Relaxed structures from a DFT study of interstitial H near the interface of nitrided SiO2 on 4H-SiC(11-20)

They can include metastable forms and reference structures, such as a clean host or a free molecule. Learned potentials proposed many of the starting structures, and made any amorphous part.

A periodic cell (C68H5N12O60Si107, net moment 1 μB), relaxed in r2SCAN:
252
Lattice="10.6618 0 0 0 10.0772 0 0.2082 1.0451 27.3764" pbc="T T T"
Si 2.629 0.169 0.608
C 2.718 2.129 0.564
Si 0.942 2.878 0.643
Si 8.009 0.397 0.733
Si 9.944 5.384 0.683
Si 6.189 7.815 0.716
C 6.296 9.688 0.7
Si 6.263 2.85 0.789
N 0.869 4.642 0.847
Si 4.582 5.284 0.782
Si 0.927 7.839 0.774
N 0.998 9.603 0.846
N 7.85 2.148 0.907
N 6.207 4.603 0.894
N 4.615 7.037 0.9
N 10.001 7.134 0.892
C 0.035 2.125 2.134
C 8.927 4.665 2.119
C 7.199 7.168 2.148
C 3.613 9.657 2.126
Si 0.069 0.236 2.176
Si 5.37 0.261 2.205
C 5.342 2.144 2.247
Si 3.577 2.743 2.21
Si 8.907 2.775 2.181
C 3.576 4.639 2.219
Si 1.813 5.27 2.205
Si 7.158 5.282 2.2
C 1.868 7.15 2.215
Si 3.639 7.752 2.212
Si 8.973 7.796 2.182
C 8.957 9.697 2.154
Si 2.714 0.211 3.714
Si 8.066 0.245 3.738
C 2.687 2.114 3.73
Si 0.912 2.75 3.727
C 0.929 4.641 3.746
Si 9.817 5.28 3.727
C 9.826 7.181 3.745
Si 6.294 7.796 3.733
C 0.932 9.684 3.739
C 6.281 9.688 3.728
C 8.058 2.148 3.752
Si 6.266 2.764 3.768
C 6.28 4.657 3.758
Si 4.489 5.273 3.763
C 4.514 7.171 3.762
Si 0.955 7.793 3.755
Si 0.053 0.238 5.284
Si 5.387 0.238 5.278
C 0.044 2.131 5.279
C 5.376 2.132 5.291
Si 3.596 2.749 5.281
Si 8.934 2.759 5.292
C 3.6 4.638 5.289
C 8.934 4.647 5.272
Si 1.823 5.272 5.284
Si 7.161 5.281 5.29
C 1.839 7.167 5.283
C 7.172 7.174 5.27
Si 3.615 7.796 5.288
Si 8.944 7.8 5.286
C 3.61 9.682 5.262
C 8.941 9.686 5.276
C 2.71 2.13 6.824
C 8.042 2.132 6.833
Si 0.936 2.754 6.819
Si 6.265 2.758 6.826
C 0.94 4.641 6.822
C 6.272 4.646 6.825
Si 4.495 5.274 6.823
Si 9.829 5.279 6.812
C 4.504 7.17 6.824
C 9.838 7.17 6.816
Si 0.951 7.795 6.816
Si 6.283 7.799 6.81
C 0.944 9.683 6.826
C 6.274 9.685 6.813
Si 2.723 10.312 6.814
Si 8.052 10.309 6.819
C 1.84 7.169 8.347
C 7.172 7.17 8.342
Si 8.944 7.798 8.344
Si 5.382 10.319 8.344
C 5.377 2.134 8.361
C 10.71 2.131 8.361
Si 3.602 2.757 8.363
Si 8.936 2.755 8.368
C 3.606 4.645 8.361
C 8.938 4.643 8.354
Si 1.832 5.277 8.353
Si 7.166 5.281 8.352
Si 3.612 7.801 8.36
C 3.61 9.686 8.355
C 8.943 9.683 8.36
Si 10.714 10.317 8.37
C 2.709 2.129 9.916
C 8.039 2.13 9.915
Si 0.93 2.751 9.898
Si 6.266 2.759 9.888
C 0.941 4.639 9.894
C 6.276 4.646 9.894
Si 4.502 5.28 9.887
Si 9.827 5.271 9.887
C 4.518 7.174 9.897
C 9.845 7.167 9.88
Si 0.965 7.794 9.881
Si 6.293 7.798 9.873
C 0.948 9.681 9.921
C 6.281 9.685 9.881
Si 2.725 10.304 9.899
Si 8.061 10.313 9.899
C 5.382 2.145 11.427
C 10.703 2.125 11.444
Si 3.596 2.763 11.447
C 8.927 4.636 11.44
C 3.624 4.654 11.432
Si 1.841 5.267 11.413
Si 7.157 5.284 11.421
C 1.856 7.17 11.408
C 7.184 7.178 11.407
Si 3.632 7.8 11.427
Si 8.967 7.799 11.407
Si 5.398 10.324 11.402
Si 8.922 2.743 11.453
C 3.615 9.693 11.452
C 8.946 9.687 11.452
Si 10.717 10.308 11.458
Si 9.853 5.275 12.936
C 9.905 7.162 12.941
C 2.666 2.139 13.037
C 8.019 2.119 13.049
Si 0.894 2.72 12.998
Si 6.251 2.771 12.971
C 0.939 4.622 12.971
C 6.271 4.657 13.009
Si 4.486 5.286 12.983
C 4.563 7.169 13.011
Si 1.01 7.785 12.955
Si 6.329 7.794 12.957
C 6.299 9.688 12.954
Si 2.711 10.333 12.988
Si 8.071 10.289 13.005
C 0.955 9.673 13.074
N 2.021 7.107 14.242
N 10.581 2.002 14.329
N 5.227 2.145 14.267
N 3.498 4.628 14.316
N 7.328 7.134 14.276
Si 5.328 10.462 14.327
Si 3.64 2.875 14.449
Si 1.886 5.37 14.396
Si 7.252 5.372 14.437
Si 8.949 7.792 14.389
N 9.006 9.57 14.406
Si 8.997 2.763 14.525
C 9.007 4.666 14.534
Si 3.598 7.817 14.462
C 3.651 9.681 14.478
Si 10.616 10.331 14.538
H 3.135 10.04 15.379
O 6.316 10.135 15.593
O 0.922 5.164 15.728
O 9.627 7.118 15.749
H 8.428 2.276 15.808
O 6.486 4.913 15.798
Si 9.981 5.498 15.894
O 4.194 7.344 15.918
O 3.139 2.52 15.991
O 0.457 9.911 16.082
H 8.416 9.287 16.691
O 4.176 4.678 17.132
Si 6.303 10.051 17.149
Si 5.764 5.022 17.207
Si 3.34 3.322 17.392
O 9.535 5.056 17.395
Si 4.645 7.544 17.44
O 7.843 9.378 17.488
O 5.213 9.052 17.711
Si 0.601 10.008 17.692
O 5.862 6.532 17.773
O 6.449 1.36 17.879
O 0.427 1.458 18.145
O 1.924 3.6 18.092
O 6.429 3.968 18.235
O 1.997 9.437 18.257
O 4.23 2.478 18.477
O 3.44 7.319 18.489
O 10.098 9.173 18.514
Si 5.821 2.569 18.742
Si 0.973 2.688 19.028
Si 9.878 5.029 18.966
Si 8.601 9.296 19.058
O 0.424 6.07 19.294
O 10.337 3.553 19.444
Si 2.763 8.507 19.351
O 7.885 8.021 19.701
O 8.611 5.495 19.881
O 8.244 10.602 19.91
O 3.953 9.321 20.067
O 1.838 2.175 20.285
O 6.29 2.348 20.253
O 1.768 7.934 20.491
Si 0.642 6.808 20.724
Si 8.413 6.865 20.734
Si 7.196 1.221 20.981
O 9.872 7.451 21.17
O 6.159 10.139 21.447
Si 4.564 9.782 21.488
O 3.768 1.056 21.838
Si 2.365 1.845 21.766
O 1.007 5.737 21.878
O 7.435 6.652 21.984
O 8.079 1.969 22.104
O 1.191 0.973 22.468
O 4.303 8.586 22.533
O 2.658 3.179 22.632
O 9.698 4.118 22.639
O 7.02 4.237 22.893
Si 8.337 3.291 23.036
Si 0.183 5.172 23.164
Si 6.838 5.811 23.268
O 5.3 6.309 23.532
Si 4.935 7.883 23.848
O 10.171 6.388 23.952
O 6.389 8.532 24.047
Si 1.018 10.853 24.072
Si 2.321 3.408 24.204
O 1.224 4.579 24.232
O 10.122 10.739 24.411
O 1.908 9.601 24.522
O 8.572 2.797 24.56
O 7.698 5.995 24.631
O 1.627 2.082 24.81
O 8.879 8.273 25.036
O 7.55 10.533 24.985
O 3.609 3.745 25.092
Si 9.098 6.675 25.113
O 3.994 8.222 25.125
Si 8.884 1.339 25.191
Si 7.422 8.946 25.198
Si 2.842 9.177 25.778
Si 4.043 3.991 26.633
O 9.536 6.128 26.565
O 6.894 8.406 26.614
O 3.388 10.495 26.608
O 9.157 1.313 26.771
O 5.596 3.471 26.829
H 0.411 3.612 26.78
O 4.111 5.621 26.841
O 1.874 8.367 26.785
H 5.962 11.083 27.19

A periodic cell (C68H5N12O60Si107, charge +1), relaxed in HSE06:
252
Lattice="10.6618 0 0 0 10.0772 0 0.2082 1.0451 27.3764" pbc="T T T"
Si 2.638 0.168 0.62
C 2.728 2.128 0.588
Si 8.018 0.402 0.746
Si 0.956 2.88 0.66
Si 9.957 5.385 0.699
Si 6.204 7.813 0.734
C 6.308 9.687 0.725
Si 6.269 2.85 0.806
Si 4.596 5.281 0.803
Si 0.943 7.841 0.793
N 7.852 2.148 0.938
N 0.879 4.64 0.877
N 6.216 4.6 0.925
N 4.636 7.031 0.936
N 10.021 7.132 0.927
N 1.012 9.602 0.879
C 8.94 4.665 2.142
C 3.625 9.655 2.147
Si 0.081 0.237 2.189
Si 5.381 0.261 2.218
C 0.045 2.125 2.153
Si 3.586 2.741 2.219
Si 8.916 2.775 2.193
C 3.586 4.638 2.242
Si 1.824 5.271 2.22
Si 7.171 5.281 2.217
C 1.884 7.15 2.24
C 7.214 7.168 2.174
Si 3.655 7.749 2.226
Si 8.988 7.796 2.199
C 8.969 9.698 2.174
C 5.35 2.142 2.268
Si 2.725 0.216 3.721
Si 8.075 0.246 3.744
C 2.697 2.114 3.744
Si 0.923 2.749 3.734
Si 9.828 5.281 3.736
Si 6.306 7.795 3.745
C 6.294 9.688 3.746
C 8.068 2.148 3.768
Si 6.277 2.764 3.776
C 0.94 4.642 3.765
C 6.29 4.658 3.778
Si 4.501 5.272 3.774
C 4.526 7.172 3.785
C 9.839 7.181 3.768
Si 0.965 7.791 3.766
C 0.945 9.684 3.758
Si 0.066 0.238 5.291
Si 5.4 0.237 5.28
C 0.055 2.131 5.289
C 5.386 2.132 5.303
Si 3.605 2.748 5.282
Si 8.945 2.76 5.297
C 3.61 4.638 5.304
C 8.945 4.649 5.286
Si 1.834 5.271 5.292
Si 7.172 5.281 5.299
C 1.85 7.168 5.302
C 7.184 7.175 5.293
Si 3.627 7.795 5.299
Si 8.957 7.799 5.294
C 3.621 9.684 5.277
C 8.952 9.687 5.29
C 2.722 2.131 6.831
C 8.053 2.135 6.839
Si 0.947 2.755 6.82
Si 6.277 2.759 6.827
C 0.949 4.644 6.833
C 6.281 4.648 6.838
Si 4.504 5.275 6.829
Si 9.839 5.279 6.818
C 4.513 7.171 6.84
C 9.845 7.172 6.832
Si 0.959 7.795 6.825
Si 6.287 7.798 6.819
C 0.955 9.684 6.837
C 6.285 9.685 6.823
Si 2.729 10.316 6.816
Si 8.061 10.319 6.82
Si 5.394 10.319 8.347
C 5.387 2.135 8.363
C 10.72 2.131 8.365
Si 3.611 2.757 8.364
Si 8.945 2.756 8.366
C 3.614 4.646 8.369
C 8.947 4.645 8.364
Si 1.839 5.276 8.357
Si 7.174 5.279 8.359
C 1.849 7.171 8.361
C 7.181 7.172 8.362
Si 3.623 7.798 8.363
Si 8.956 7.797 8.354
C 3.618 9.687 8.365
C 8.952 9.685 8.365
Si 0.066 10.316 8.369
C 2.719 2.135 9.916
C 8.05 2.134 9.913
Si 0.941 2.752 9.897
Si 6.274 2.761 9.885
C 0.947 4.641 9.898
C 6.281 4.651 9.902
Si 4.506 5.28 9.891
Si 9.835 5.272 9.891
C 4.52 7.177 9.91
C 9.849 7.168 9.892
Si 0.964 7.795 9.884
Si 6.293 7.8 9.881
C 0.956 9.683 9.925
C 6.288 9.686 9.885
Si 2.73 10.317 9.901
Si 8.065 10.319 9.892
C 10.713 2.128 11.439
C 5.388 2.15 11.421
Si 3.598 2.765 11.45
C 8.934 4.637 11.443
C 3.628 4.658 11.433
Si 1.842 5.266 11.419
Si 7.165 5.273 11.426
C 1.854 7.173 11.413
C 7.198 7.174 11.435
Si 3.63 7.803 11.435
Si 8.98 7.805 11.41
C 8.951 9.69 11.44
Si 5.401 10.332 11.398
Si 8.931 2.741 11.452
C 3.619 9.697 11.452
Si 10.73 10.31 11.469
Si 9.858 5.27 12.943
C 9.889 7.161 12.948
Si 6.285 7.835 12.902
C 6.303 9.703 12.946
C 2.677 2.147 13.035
C 8.03 2.124 13.036
Si 0.903 2.721 12.997
Si 6.256 2.753 12.968
C 0.94 4.625 12.97
C 6.274 4.654 13.011
Si 4.48 5.287 12.986
C 4.557 7.174 13.011
Si 1.014 7.792 12.962
Si 2.715 10.341 12.991
Si 8.088 10.302 12.995
C 0.96 9.678 13.075
N 2.024 7.106 14.231
N 10.591 2.01 14.315
N 5.237 2.139 14.257
N 3.5 4.628 14.302
N 7.305 7.182 14.336
N 9.034 9.589 14.343
Si 1.891 5.371 14.398
Si 9.038 7.853 14.419
Si 5.348 10.456 14.369
Si 9.009 2.751 14.525
Si 3.65 2.874 14.466
C 9.01 4.665 14.54
Si 7.253 5.281 14.457
Si 3.589 7.833 14.472
C 3.651 9.694 14.468
Si 10.63 10.345 14.568
H 6.846 7.497 15.197
H 3.144 10.052 15.374
O 6.333 10.044 15.577
O 0.92 5.166 15.711
O 9.642 7.114 15.741
H 8.431 2.27 15.797
O 6.46 5.009 15.817
Si 9.991 5.5 15.922
O 4.224 7.348 15.888
O 3.157 2.535 15.992
O 0.453 9.912 16.083
O 4.147 4.695 17.115
Si 5.717 5.074 17.245
Si 6.363 10.028 17.173
Si 3.331 3.33 17.415
O 9.54 5.077 17.405
Si 4.603 7.62 17.44
O 5.093 9.146 17.628
O 7.723 9.326 17.611
O 6.394 1.446 17.713
Si 0.526 9.983 17.727
O 5.818 6.596 17.762
O 0.399 1.453 18.127
O 1.899 3.576 18.079
O 6.405 4.015 18.23
O 1.934 9.432 18.292
O 3.381 7.338 18.44
O 4.226 2.522 18.5
O 10.047 9.161 18.538
Si 5.832 2.578 18.699
Si 0.94 2.67 19.024
Si 9.865 5.03 18.995
Si 8.507 9.284 19.022
O 0.426 6.039 19.328
O 10.304 3.539 19.42
Si 2.723 8.498 19.361
O 7.888 8.021 19.804
O 8.603 5.499 19.896
O 8.253 10.593 19.942
O 3.943 9.269 20.073
O 6.316 2.33 20.193
O 1.793 2.184 20.295
O 1.772 7.892 20.514
Si 0.648 6.771 20.762
Si 8.422 6.86 20.781
Si 7.199 1.212 20.967
O 9.89 7.391 21.239
O 6.132 10.16 21.442
Si 4.554 9.773 21.48
O 3.731 1.034 21.804
Si 2.345 1.839 21.763
O 1.021 5.695 21.909
O 7.453 6.617 22.034
O 8.039 1.976 22.116
O 1.18 0.974 22.487
O 2.671 3.158 22.644
O 4.311 8.597 22.555
O 9.674 4.112 22.666
O 6.996 4.224 22.954
Si 8.315 3.279 23.052
Si 0.177 5.144 23.184
Si 6.836 5.8 23.307
O 5.304 6.316 23.567
Si 4.94 7.89 23.86
O 10.186 6.357 23.997
O 6.394 8.531 24.08
Si 1.024 10.846 24.085
Si 2.329 3.388 24.21
O 1.211 4.533 24.249
O 1.902 9.59 24.545
O 10.136 10.732 24.452
O 8.567 2.777 24.574
O 7.697 5.988 24.674
O 1.659 2.058 24.829
O 7.564 10.516 25.038
O 3.604 3.747 25.115
Si 9.102 6.658 25.133
O 4.003 8.232 25.145
O 8.888 8.255 25.067
Si 8.891 1.332 25.209
Si 7.435 8.929 25.22
Si 2.847 9.177 25.786
Si 4.05 3.992 26.643
O 9.541 6.128 26.599
O 6.913 8.4 26.647
O 3.39 10.49 26.636
O 9.165 1.329 26.795
H 0.423 3.616 26.802
O 1.891 8.372 26.816
O 5.599 3.472 26.858
O 4.12 5.617 26.874
H 5.977 11.077 27.211

A periodic cell (C68H5N12O60Si107, net moment 1 μB), relaxed in HSE06:
252
Lattice="10.6618 0 0 0 10.0772 0 0.2082 1.0451 27.3764" pbc="T T T"
Si 2.633 0.17 0.614
C 2.723 2.13 0.578
Si 8.013 0.403 0.74
Si 0.95 2.881 0.653
Si 9.953 5.387 0.692
Si 6.199 7.815 0.726
C 6.303 9.689 0.716
Si 6.262 2.851 0.799
Si 4.591 5.282 0.795
Si 0.94 7.842 0.785
N 7.847 2.15 0.928
N 0.874 4.642 0.867
N 6.211 4.601 0.914
N 4.63 7.032 0.924
N 10.017 7.135 0.915
N 1.007 9.604 0.868
C 0.039 2.126 2.143
C 8.935 4.666 2.131
C 3.62 9.656 2.137
Si 0.076 0.237 2.183
Si 5.376 0.261 2.212
Si 3.581 2.742 2.212
Si 8.91 2.775 2.187
C 3.582 4.639 2.231
Si 1.819 5.271 2.213
Si 7.165 5.281 2.209
C 1.88 7.151 2.229
C 7.21 7.168 2.161
Si 3.65 7.749 2.219
Si 8.984 7.796 2.191
C 8.964 9.699 2.165
C 5.344 2.143 2.258
Si 2.72 0.215 3.716
Si 8.07 0.246 3.739
C 2.692 2.114 3.734
Si 0.918 2.749 3.728
Si 9.823 5.281 3.73
Si 6.302 7.795 3.738
C 0.94 9.684 3.747
C 6.288 9.688 3.735
C 8.063 2.148 3.757
Si 6.272 2.764 3.77
C 0.935 4.642 3.754
C 6.286 4.658 3.766
Si 4.496 5.272 3.768
C 4.522 7.172 3.773
C 9.835 7.181 3.755
Si 0.96 7.791 3.759
Si 0.061 0.237 5.286
Si 5.396 0.236 5.275
C 0.05 2.13 5.278
C 5.381 2.131 5.292
Si 3.6 2.747 5.277
Si 8.94 2.759 5.292
C 3.606 4.637 5.293
C 8.941 4.648 5.275
Si 1.829 5.27 5.286
Si 7.167 5.281 5.293
C 1.846 7.167 5.289
C 7.18 7.174 5.277
Si 3.623 7.794 5.293
Si 8.953 7.798 5.287
C 3.616 9.683 5.266
C 8.947 9.686 5.279
C 2.717 2.129 6.819
C 8.048 2.134 6.827
Si 0.942 2.753 6.815
Si 6.272 2.758 6.822
C 0.944 4.642 6.821
C 6.277 4.647 6.826
Si 4.5 5.274 6.824
Si 9.834 5.277 6.814
C 4.509 7.17 6.827
C 9.841 7.171 6.818
Si 0.954 7.794 6.818
Si 6.284 7.796 6.811
C 0.95 9.682 6.825
C 6.28 9.684 6.811
Si 2.724 10.314 6.812
Si 8.057 10.317 6.816
C 1.846 7.169 8.346
C 7.177 7.171 8.34
Si 8.952 7.794 8.348
Si 5.39 10.317 8.344
C 5.382 2.133 8.351
C 10.715 2.129 8.352
Si 3.607 2.755 8.36
Si 8.939 2.754 8.362
C 3.61 4.644 8.356
C 8.942 4.643 8.351
Si 1.834 5.274 8.352
Si 7.169 5.278 8.355
Si 3.62 7.795 8.359
C 3.614 9.685 8.353
C 8.948 9.683 8.352
Si 10.723 10.313 8.366
C 2.714 2.131 9.904
C 8.045 2.131 9.9
Si 0.936 2.749 9.892
Si 6.269 2.759 9.881
C 0.943 4.638 9.884
C 6.278 4.648 9.889
Si 4.504 5.277 9.886
Si 9.829 5.27 9.888
C 4.518 7.174 9.893
C 9.847 7.166 9.875
Si 0.962 7.79 9.878
Si 6.293 7.797 9.874
C 0.952 9.68 9.914
C 6.284 9.685 9.872
Si 2.728 10.312 9.899
Si 8.06 10.315 9.889
C 5.385 2.144 11.41
C 10.706 2.123 11.425
Si 8.923 2.741 11.448
Si 3.596 2.76 11.444
C 8.928 4.635 11.431
C 3.625 4.653 11.419
Si 1.839 5.263 11.411
Si 7.157 5.282 11.426
C 1.86 7.17 11.395
C 7.186 7.178 11.399
Si 3.639 7.794 11.434
Si 8.972 7.795 11.406
C 3.618 9.691 11.441
C 8.946 9.687 11.427
Si 5.405 10.32 11.402
Si 10.723 10.304 11.465
Si 9.849 5.279 12.937
C 9.9 7.164 12.926
Si 1.004 7.784 12.946
C 6.302 9.688 12.939
C 2.668 2.14 13.021
C 8.023 2.121 13.024
Si 0.893 2.715 12.989
Si 6.254 2.766 12.963
C 0.935 4.619 12.951
C 6.273 4.657 13.004
Si 4.489 5.284 12.977
C 4.565 7.167 12.998
Si 6.331 7.793 12.956
Si 2.711 10.333 12.985
Si 8.079 10.293 12.995
C 0.957 9.673 13.065
N 5.224 2.137 14.234
N 2.023 7.098 14.204
N 7.343 7.135 14.248
N 10.577 2 14.299
N 3.497 4.618 14.283
N 9.021 9.571 14.327
Si 3.645 2.868 14.449
Si 1.893 5.365 14.375
Si 8.956 7.809 14.402
Si 5.351 10.453 14.352
Si 8.998 2.762 14.514
C 9.005 4.665 14.528
Si 7.249 5.382 14.451
Si 3.591 7.819 14.452
C 3.654 9.684 14.457
Si 10.603 10.329 14.551
H 3.144 10.039 15.362
O 6.336 10.116 15.577
O 0.939 5.143 15.693
O 9.691 7.102 15.695
H 8.423 2.268 15.782
O 6.456 4.969 15.799
Si 10.006 5.492 15.886
O 4.158 7.325 15.889
O 3.146 2.518 15.978
O 0.433 9.923 16.081
O 4.132 4.677 17.087
Si 5.706 5.061 17.208
Si 6.353 10.031 17.16
Si 3.315 3.322 17.393
O 9.6 5.039 17.384
Si 4.583 7.607 17.416
H 8.051 6.944 17.485
O 5.096 9.126 17.603
O 7.728 9.374 17.619
Si 0.506 9.999 17.716
O 6.358 1.43 17.757
O 5.76 6.564 17.782
O 0.361 1.466 18.132
O 1.882 3.573 18.063
O 6.38 4.014 18.226
O 1.92 9.47 18.293
O 3.36 7.361 18.436
O 4.194 2.529 18.507
O 10.044 9.175 18.557
Si 5.801 2.587 18.703
Si 0.927 2.679 19.015
Si 9.881 5.046 18.973
Si 8.502 9.319 19.026
O 0.438 6.06 19.321
Si 2.715 8.526 19.345
O 10.314 3.565 19.45
O 7.877 8.072 19.837
O 8.614 5.533 19.866
O 8.253 10.63 19.949
O 3.935 9.3 20.061
O 6.29 2.358 20.208
O 1.788 2.184 20.284
O 1.771 7.922 20.514
Si 0.653 6.794 20.75
Si 8.426 6.881 20.764
Si 7.186 1.241 20.96
O 9.892 7.403 21.237
O 6.126 10.182 21.444
Si 4.549 9.791 21.466
O 3.721 1.044 21.817
Si 2.336 1.848 21.75
O 1.025 5.718 21.905
O 7.46 6.619 22.022
O 8.03 1.994 22.119
O 1.168 0.987 22.48
O 4.31 8.608 22.538
O 2.657 3.169 22.634
O 9.668 4.134 22.667
Si 8.311 3.294 23.05
O 6.99 4.235 22.96
Si 0.176 5.166 23.174
Si 6.837 5.815 23.294
O 5.304 6.331 23.555
Si 4.938 7.904 23.843
O 10.19 6.377 23.994
O 6.392 8.546 24.069
Si 1.016 10.858 24.075
Si 2.32 3.399 24.199
O 1.207 4.549 24.242
O 10.13 10.739 24.446
O 1.896 9.601 24.536
O 8.569 2.791 24.572
O 7.696 6.006 24.663
O 1.647 2.07 24.821
O 7.558 10.529 25.031
O 3.597 3.751 25.105
Si 9.101 6.673 25.126
O 3.998 8.243 25.129
O 8.885 8.271 25.064
Si 8.887 1.343 25.203
Si 7.429 8.941 25.211
Si 2.842 9.185 25.775
Si 4.043 3.994 26.635
O 9.536 6.136 26.59
O 6.904 8.407 26.634
O 3.385 10.497 26.625
O 9.161 1.333 26.788
O 5.593 3.474 26.848
H 0.419 3.619 26.793
O 1.888 8.378 26.803
O 4.116 5.619 26.864
H 5.972 11.08 27.203
